DFT results

Within PET-OMat-S (machine-learned potential), Co1 Hf1 Mn1 Rh1 (F-43m, No. 216) is found to have a shear modulus (Hill average) of 65.22 GPa, a Young's modulus (Hill average) of 170.8 GPa, an elastic constant C11 of 209.2 GPa, an elastic constant C12 of 119.8 GPa, an elastic constant C44 of 84.05 GPa and a Poisson's ratio (Hill average) of 0.310.

Within PET-OMAD-S (machine-learned potential), Ir1 Nb1 Si1 (F-43m, No. 216) is found to have a shear modulus (Hill average) of 60.80 GPa, a Young's modulus (Hill average) of 163.8 GPa, an elastic constant C11 of 237.8 GPa, an elastic constant C12 of 148.5 GPa, an elastic constant C44 of 74.75 GPa and a Poisson's ratio (Hill average) of 0.347.

Within PET-OMAD-S (machine-learned potential), Cr1 Mo2 W1 (P4/mmm, No. 123) is found to have a shear modulus (Hill average) of 95.44 GPa, a Young's modulus (Hill average) of 255.8 GPa, an elastic constant C11 of 428.9 GPa, an elastic constant C12 of 186.8 GPa, an elastic constant C13 of 183.2 GPa and an elastic constant C33 of 437.1 GPa.

Within PET-MAD-S 1.6 (machine-learned potential), NbMoW10 (P-1) is found to have a shear modulus (Hill average) of 115.8 GPa, a Young's modulus (Hill average) of 295.5 GPa, a Poisson's ratio (Hill average) of 0.276, a longitudinal speed of sound in a polycrystal of 4.630 km/s, a transverse speed of sound in a polycrystal of 2.577 km/s and an elastic Debye temperature of 338.5 K.

Within GFN1-xTB (tight binding), Al1 As2 Ga5 P4 (P3m1, No. 156) is found to have a shear modulus (Hill average) of 29.92 GPa, a Young's modulus (Hill average) of 76.50 GPa, an elastic constant C11 of 88.88 GPa, an elastic constant C12 of 34.10 GPa, an elastic constant C13 of 34.81 GPa and an elastic constant C33 of 144.8 GPa.

Within MACE-MPA-0 (machine-learned potential), Ca2 O4 Si1 (Fddd, No. 70) is found to have a shear modulus (Hill average) of 46.77 GPa, a Young's modulus (Hill average) of 120.7 GPa, a Poisson's ratio (Hill average) of 0.290, a longitudinal speed of sound in a polycrystal of 7.253 km/s, a transverse speed of sound in a polycrystal of 3.945 km/s and an elastic Debye temperature of 549.0 K. In experiments on Ca2 O4 Si1 (phase not stated), the Young's modulus is 140 GPa.

Within PET-OMAD-S (machine-learned potential), Al2 Ga4 P3 Sb3 (P3m1, No. 156) is found to have a shear modulus (Hill average) of 29.82 GPa, a Young's modulus (Hill average) of 76.78 GPa, an elastic constant C11 of 97.11 GPa, an elastic constant C12 of 43.21 GPa, an elastic constant C13 of 32.88 GPa and an elastic constant C33 of 132.1 GPa.

Within PBEsol, Au2 O3 S1 Y2 (Pm, No. 6) is found to have a shear modulus (Hill average) of 22.87 GPa, a Young's modulus (Hill average) of 61.12 GPa, a highest zone-centre vibration of the computed cell of 564.6 cm⁻¹, a Poisson's ratio (Hill average) of 0.336, a longitudinal speed of sound in a polycrystal of 3.458 km/s and a transverse speed of sound in a polycrystal of 1.718 km/s.

Within PET-OMAD-S (machine-learned potential), Ba2 La2 S3 Te1 (Cm, No. 8) is found to have a shear modulus (Hill average) of 25.03 GPa, a Young's modulus (Hill average) of 65.37 GPa, a highest zone-centre vibration of the computed cell of 221.5 cm⁻¹, an energy of mixing from BaLaTe2 and BaLaS2 in the R-3m structure of 23.36 meV/atom, a Poisson's ratio (Hill average) of 0.306 and a longitudinal speed of sound in a polycrystal of 4.055 km/s.

As1 F5 Fr2 O1 (I4mm, No. 107) was studied in PET-MAD-S 1.6 (machine-learned potential), where its shear modulus (Hill average) equals 7.35 GPa, its Young's modulus (Hill average) equals 19.91 GPa, its elastic constant C11 equals 46.27 GPa, its elastic constant C12 equals 10.26 GPa, its elastic constant C13 equals 15.54 GPa and its elastic constant C33 equals 32.37 GPa.

ordered Ta5Mo0.5W0.5 (P-1, No. 2) was studied in PET-OMat-S (machine-learned potential), where its shear modulus (Hill average) equals 41.63 GPa, its Young's modulus (Hill average) equals 116.6 GPa, its highest zone-centre vibration of the computed cell equals 191.8 cm⁻¹, its energy of mixing from Ta5Mo and Ta5W in the C2/m structure equals -0.166 meV/atom, its Poisson's ratio (Hill average) equals 0.400 and its longitudinal speed of sound in a polycrystal equals 3.933 km/s.

Within MACE-MPA-0+D3(BJ) (machine-learned potential), Cu2InAlSSe3 (P1) is found to have a shear modulus (Hill average) of 22.43 GPa, a Young's modulus (Hill average) of 60.59 GPa, a Poisson's ratio (Hill average) of 0.351, a longitudinal speed of sound in a polycrystal of 4.384 km/s, a transverse speed of sound in a polycrystal of 2.103 km/s and an elastic Debye temperature of 251.2 K.

Al1 In1 O8 W2 (P-3m1, No. 164) was studied in PET-OMat-S (machine-learned potential), where its shear modulus (Hill average) equals 24.42 GPa, its Young's modulus (Hill average) equals 60.10 GPa, its elastic constant C11 equals 120.5 GPa, its elastic constant C12 equals 53.84 GPa, its elastic constant C13 equals 14.84 GPa and its elastic constant C33 equals 27.93 GPa.

B4 V1 W2 (Immm, No. 71) was studied in PET-OMAD-S (machine-learned potential), where its shear modulus (Hill average) equals 182.5 GPa, its Young's modulus (Hill average) equals 454.1 GPa, its Poisson's ratio (Hill average) equals 0.244, its longitudinal speed of sound in a polycrystal equals 6.736 km/s, its transverse speed of sound in a polycrystal equals 3.920 km/s and its elastic Debye temperature equals 617.4 K.

Pb1 Se4 Sr3 (Pmmm, No. 47) was studied in PET-OMat-S (machine-learned potential), where its shear modulus (Hill average) equals 25.52 GPa, its Young's modulus (Hill average) equals 62.85 GPa, its Poisson's ratio (Hill average) equals 0.231, its longitudinal speed of sound in a polycrystal equals 3.728 km/s, its transverse speed of sound in a polycrystal equals 2.204 km/s and its elastic Debye temperature equals 231.3 K.

Cd1 In1 N4 P1 Zn1 (Pc, No. 7) was studied in PET-OMat-S (machine-learned potential), where its shear modulus (Hill average) equals 65.50 GPa, its Young's modulus (Hill average) equals 170.2 GPa, its highest zone-centre vibration of the computed cell equals 855.8 cm⁻¹, its energy of mixing from Zn2InPN4 and Cd2InPN4 in the Pmn21 structure equals 9.224 meV/atom, its Poisson's ratio (Hill average) equals 0.299 and its longitudinal speed of sound in a polycrystal equals 6.100 km/s.

Ba1 Cl6 Si1 (Fm-3m, No. 225) was studied in PBEsol, where its shear modulus (Hill average) equals 7.34 GPa, its Young's modulus (Hill average) equals 19.99 GPa, its elastic constant C11 equals 61.44 GPa, its elastic constant C12 equals 5.33 GPa, its elastic constant C44 equals 1.57 GPa and its highest zone-centre vibration of the computed cell equals 386.0 cm⁻¹.

Within PET-OMat-S (machine-learned potential), ZrTa2C (Cmmm) is found to have a shear modulus (Hill average) of 61.33 GPa, a Young's modulus (Hill average) of 165.9 GPa, a Poisson's ratio (Hill average) of 0.352, a longitudinal speed of sound in a polycrystal of 4.787 km/s, a transverse speed of sound in a polycrystal of 2.284 km/s and an elastic Debye temperature of 300.9 K.

Within PET-MAD-S 1.6 (machine-learned potential), Ge1 Pt1 Ru3 Si3 (P4mm, No. 99) is found to have a shear modulus (Hill average) of 73.46 GPa, a Young's modulus (Hill average) of 196.5 GPa, an elastic constant C11 of 327.4 GPa, an elastic constant C12 of 150.6 GPa, an elastic constant C13 of 137.5 GPa and an elastic constant C33 of 310.4 GPa.

Be1 Li2 Se4 Sn1 (I-4, No. 82) was studied in PET-OMAD-S (machine-learned potential), where its shear modulus (Hill average) equals 16.24 GPa, its Young's modulus (Hill average) equals 42.57 GPa, its elastic constant C11 equals 52.64 GPa, its elastic constant C12 equals 24.71 GPa, its elastic constant C13 equals 32.81 GPa and its elastic constant C33 equals 51.56 GPa.

As1 O4 Sc1 (Pbcn, No. 60) was studied in SevenNet-0 (machine-learned potential), where its shear modulus (Hill average) equals 33.91 GPa, its Young's modulus (Hill average) equals 94.20 GPa, its highest zone-centre vibration of the computed cell equals 832.6 cm⁻¹, its Poisson's ratio (Hill average) equals 0.389, its longitudinal speed of sound in a polycrystal equals 6.367 km/s and its transverse speed of sound in a polycrystal equals 2.715 km/s.

Within PET-OMat-S (machine-learned potential), Fe1 O3 V1 (R3c, No. 161) is found to have a shear modulus (Hill average) of 76.11 GPa, a Young's modulus (Hill average) of 200.6 GPa, an energy of mixing from Fe2O3 and V2O3 in the R-3c structure of -3.769 meV/atom, a Poisson's ratio (Hill average) of 0.318, a longitudinal speed of sound in a polycrystal of 7.681 km/s and a transverse speed of sound in a polycrystal of 3.968 km/s.